First-principles data

1. PbSiGe2 (space group R3m), (11-20) surface, 10.6 Å film: GGA-PBE surface energy per unit area 0.6 J m⁻²
2. PbCdSe2 (space group Pmn21), (100)-oriented surface, 4.0 Å film: GGA-PBE (remark: doubtful: it includes the strain energy of another functional's geometry) surface energy per unit area 0.1 J m⁻²
3. MgAg2 (space group Immm), (001)-oriented surface, 13.3 Å film: PBE+SOC (remark: doubtful: it includes the strain energy of another functional's geometry) surface energy per unit area 1.1 J m⁻²
4. marcasite iron ditelluride (space group Pnnm), (010)-oriented surface, 6.2 Å film: GGA-PBE (remark: doubtful: it includes the strain energy of another functional's geometry) surface energy per unit area 0.8 J m⁻²
5. Pd5Ni (space group P-3m1), (10-10)-oriented surface, 9.6 Å film: WC (remark: doubtful: it includes the strain energy of another functional's geometry) surface energy per unit area 2.0 J m⁻²
6. CoAu (space group P4/mmm), (110)-oriented surface, 3.9 Å film: GGA-PBE surface energy per unit area 1.2 J m⁻²
7. cadmium tetraphosphide (space group P21/c), (010)-oriented surface, 10.2 Å film: r²SCAN (remark: doubtful: it includes the strain energy of another functional's geometry) surface energy per unit area 0.9 J m⁻²
8. D023 zirconium trialuminide (space group I4/mmm), (100)-oriented surface, 10.0 Å film: BLYP (remark: doubtful: it includes the strain energy of another functional's geometry) surface energy per unit area 1.2 J m⁻²